First-principles data

Formula	System	Method	Remark	Result
clean c-TaN(100), distorted	reaction Ta(NMe2)5 → Ta(NMe2)4* + NMe2* (Ta(NMe2)5 = pentakis(dimethylamido)tantalum), surface cell area 1.54 nm², p = 10 Pa	transition-state theory on rev-vdW-DF2//r2SCAN+rVV10	this method missed its lab check on sticking probabilities; a higher saddle may lie on the way; a structure isn't fully relaxed; its electronic state is in doubt; the adsorbed molecule has a nearly broken bond; the ideal slab's distortion is peculiar to this cell; the saddle covers only part of the step; the saddle may be that of another motion	log10 of the net rate per site in s⁻¹, ignoring competing reactions (150 °C) 4.1; log10 of the net rate per site in s⁻¹, ignoring competing reactions (250 °C) 4.1; log10 of the net rate per site in s⁻¹, ignoring competing reactions (350 °C) 4.0; log10 of the net rate per site in s⁻¹, ignoring competing reactions (450 °C) 4.0
methylated amorphous SiO2 (a model of SiOCH), with 2.8 Si-CH3 and 1.4 OH per nm², carrying the product of O-H* + Mo(MeCp)(CO)2(NO) → O-Mo(CO)2(NO)* + MeCpH	reaction Mo(CO)2(NO)* + H2 → Mo(CO)(NO)(H2)* + CO, surface cell area 1.45 nm², p = 10 Pa	transition-state theory on ωB97M-V//r2SCAN+rVV10	not checked against measurements; a lower path may exist; one patch of a glass that a learned potential made; the slab may have a lower form	Arrhenius activation energy of the reaction from the adsorbed state (250 °C) 1.52 eV; log10 of the rate constant of the reaction from the adsorbed state in s⁻¹ (250 °C) -1.7; log10 of the reverse rate constant in s⁻¹ (250 °C) 5.4; log10 of the reaction probability per collision (250 °C) -16.5
bare tungsten(110)	reaction [C6H6N]* + WF6 → F* + [C6H6N]WF5* at a full inhibitor layer of aniline (bound by aniline → C6H6N* + ½ H2; 2.7 per nm²), slab cell with a surface area of 1.48 nm²	optB88-vdW//r2SCAN+rVV10	not checked against measurements; from a constrained structure, not a true saddle	transition-state energy (relative to the separated reactants) 0.01 eV
hydroxylated monoclinic HfO2(-111), with 2.3 terminal OH and 2.3 bridging OH per nm²	reaction [C6H6N]* + Hf(NMe2)4 → NMe2* + [C6H6N]Hf(NMe2)3 (Hf(NMe2)4 = tetrakis(dimethylamido)hafnium) at a full inhibitor layer of aniline (bound by aniline + OH* → C6H6N* + H2O; 4.6 per nm²), 1.31 nm² cell, gas at 10 Pa	transition-state theory on HSE06-D3(BJ)//r2SCAN+rVV10	not checked against measurements; from a constrained structure, not a true saddle; the final products' energy is unknown; with estimated vibrations	log10 of the net rate per site in s⁻¹, ignoring competing reactions (150 °C) -94.6; log10 of the net rate per site in s⁻¹, ignoring competing reactions (250 °C) -78.2; log10 of the net rate per site in s⁻¹, ignoring competing reactions (350 °C) -67.1
amorphous Si3N4 with 4.3 NH2 and 4.3 NH per nm², carrying the product of Ru(PhEt)(Et-chd) → Ru(PhEt)* + Et-chd	reaction Ru(PhEt)* + H2 → Ru(PhEt)(H2) (which leaves the surface, with the co-reactant's H-H bond parted), surface cell area 1.16 nm², p = 10 Pa	transition-state theory on HSE06-D3(BJ)//r2SCAN+rVV10	not checked against measurements; a higher saddle may lie on the way; a lower path may exist; a spin crossing wasn't calculated; an upper limit; its edge-sharing tetrahedra may be unusually reactive; its electronic state is in doubt; one patch of a glass that a learned potential made; the precursor's own reaction is doubtful; the reference surface relaxed to a lower form; the slab has a lower form; the surface rearranged as it relaxed	log10 of the reverse rate constant in s⁻¹ (250 °C) 7.0; log10 of the reaction probability per collision (250 °C) -5.8
a-Al2O3 slab with 7.2 surface OH per nm²	reaction C8H11O3Si* + H2 → C8H12O3Si + H* at a full inhibitor layer of trimethoxy(phenyl)silane (bound by SiPh(OMe)3 + H* → SiC8H11O2* + CH4O; 1.8 per nm²), surface cell area 1.11 nm², p = 10 Pa	transition-state theory on ωB97M-V//r2SCAN+rVV10	r2SCAN+rVV10 missed its lab check on layers' densities and losses; one patch of a glass that a learned potential made; other bonds change too; the slab has a lower form; with estimated vibrations	Arrhenius activation energy of desorption of the gaseous product (250 °C) 1.77 eV; log10 of the rate constant of desorption of the gaseous product in s⁻¹ (250 °C) 4.1
bare Ru(0001)	tricarbonyl(trimethylenemethane)ruthenium adsorbed on a full inhibitor layer of butanoic acid (bound by nPrCOOH → C4H7O2* + ½ H2; 6.3 per nm²), 1.57 nm² cell	r2SCAN+rVV10	not checked against measurements	molecular adsorption energy (negative if bound) -0.35 eV
NiSi(010) (bare, space group Pnma, shortest axis b)	reaction Hf(NMe2)4 → C8H23HfN4* + H* (by C-H scission; Hf(NMe2)4 = tetrakis(dimethylamido)hafnium) at a full inhibitor layer of butanethiol (bound by BuSH → C4H9S* + H*; 4.4 per nm²), less one molecule per cell,, slab cell with a surface area of 1.13 nm²	optB88-vdW//r2SCAN+rVV10	not checked against measurements; the inhibitors move aside, over an unknown barrier; the reference layer relaxed to a lower form; the slab has a lower form	transition-state energy (relative to the separated reactants) 1.00 eV; shift of the transition-state energy by the inhibitor (inhibited less uninhibited surface, each at its best site) 2.57 eV
bare copper(111)	reaction Ru(EtCp)2 → C14H17Ru* + H* (by C-H scission; Ru(EtCp)2 = bis(ethylcyclopentadienyl)ruthenium) at a full inhibitor layer of octylphosphonic acid (bound by OctPO3H2 → PC8H18O3* + ½ H2; 5.4 per nm²), surface cell area 1.48 nm², p = 10 Pa	transition-state theory on optB88-vdW//r2SCAN+rVV10	not checked against measurements; a surface atom is drawn up, over an unknown barrier; from a constrained structure, not a true saddle; the inhibitors move aside, over an unknown barrier; with estimated vibrations	Arrhenius activation energy of the reaction from the adsorbed state (250 °C) 6.42 eV; log10 of the rate constant of the reaction from the adsorbed state in s⁻¹ (250 °C) -47.9; log10 of the reaction probability per collision (250 °C) -61.1
pristine TiN(100)	reaction [C5H4N]* + Mo(CO)6 → [C5H4N]Mo(CO)5* + CO at a full inhibitor layer of pyridine (bound by pyridine → C5H4N* + ½ H2; 4.5 per nm²), slab cell with a surface area of 1.78 nm²	optB88-vdW//r2SCAN+rVV10	not checked against measurements; from a constrained structure, not a true saddle	transition-state energy (relative to the separated reactants) 5.01 eV
Ge(100)-(2×1), with one H on each dimer atom	reaction Ge-H* + Si2H6 → Ge-SiH2(SiH3)* + H2, 1.28 nm² cell, gas at 10 Pa	transition-state theory on HSE06-D3(BJ)//r2SCAN+rVV10	r2SCAN+rVV10 missed its lab check on sticking probabilities; other bonds change too	log10 of the net rate per site in s⁻¹, ignoring competing reactions (150 °C) -14.7; log10 of the net rate per site in s⁻¹, ignoring competing reactions (250 °C) -11.5; log10 of the net rate per site in s⁻¹, ignoring competing reactions (350 °C) -9.4; log10 of the net rate per site in s⁻¹, ignoring competing reactions (450 °C) -7.8
Si(100)-2×1 fully covered by H–Si–Si–NH2 dimers with the same orientation along the row	reaction Ru(dmbd)(CO)3 → Ru(dmbd)(CO)2* + CO (Ru(dmbd)(CO)3 = tricarbonyl(2,3-dimethylbutadiene)ruthenium), slab cell with a surface area of 1.18 nm²	ωB97M-V//r2SCAN+rVV10	r2SCAN+rVV10 missed its lab check on barriers	activation barrier (from the adsorbed state) 1.59 eV; transition-state energy (relative to the separated reactants) 0.93 eV
bare Co(0001)	reaction CoCp2 → Co(C5H5)* + C5H5* (CoCp2 = bis(cyclopentadienyl)cobalt) at a full inhibitor layer of butanethiol (bound by BuSH → C4H9S* + ½ H2; 6.1 per nm²), 1.47 nm² cell	r2SCAN+rVV10	not checked against measurements; a surface atom is drawn up, over an unknown barrier; from a constrained structure, not a true saddle	transition-state energy (relative to the separated reactants) 3.94 eV; activation barrier (from the adsorbed state) 4.29 eV; shift of the transition-state energy by the inhibitor (inhibited less uninhibited surface, each at its best site) 5.13 eV